First-principles data

r²SCAN+SOC gives tantalum digermanide (space group P6₂22, no. 180) a near-Fermi-level density of states (DOS, window half-width ≈ 0.2 eV) of 0.345 states/eV per atom.
SevenNet-l3i5 (machine-learned potential) gives K₂PdF₃I (space group Amm2, no. 38) a lowest optical-branch frequency at the BZ center (negative for an imaginary mode) of 24.76 cm^-1.
PBEsol predicts that Ba₂ZrPbO₆ (space group P4/mmm, no. 123) has a CBM effective mass of 0.20 m₀.
r²SCAN+D3(BJ) predicts that SeO₂Cl₂ (space group Fdd2, no. 43) (remark: doubtful) has a harmonic mean of the directional hole effective masses of 3.309 m₀.
LDA predicts that CsScMnI6 (space group P312) (+3% biaxial strain in the (0001) plane, other dimensions held) has a net magnetization of 0.56 μ_B/atom.
r2SCAN predicts that dreyerite (BVO) (-1.2% (001) biaxial strain) has a lattice strain Δd/d_0 of the (001) planes of 0.798 %.
PBEsol predicts that Cu4MgCd3Bi4 (space group P-43m) has a theoretical bandgap of 0.00 eV.
DD-PBE0 gives C₃H₇NO₂ (space group P1̄, no. 2) a theoretical bandgap of 10.01 eV.
BEEF-vdW gives Ga3PAs2 (space group C2/c) an average volume per atom of 19.5 Å³ per atom.
GW (G₀W₀@r²SCAN) gives double perovskite Ba₂YSbO₆ a strong-absorption onset (α = 10 μm⁻¹) of 7.221 eV, a reflectance R at λ = 589 nm of 9.618 %, an index of refraction n for 589 nm light of 1.899, an Im(ñ) at 589 nm of 0.000, an index of refraction n for 193 nm light of 2.292 and an Im(ñ) at 193 nm of 0.001.
PET-OMat-S (machine-learned potential) gives Ta2Co3NiSi4 (space group P-4m2) an E_f of -0.49 eV/atom.
HSE06 gives TaNb₂Si₆ (space group P1, no. 1) a theoretical bandgap of 0.00 eV.